{"compound": "NdSmGeBr2", "space_group": "P3m1", "method": "HSE06 hybrid DFT", "remark": "4f levels left out", "calculated direct band gap [eV]": 0.75}
{"compound": "Cs2AgClF8", "space_group": "Immm", "method": "r2SCAN meta-GGA", "calculated direct band gap [eV]": 1.88}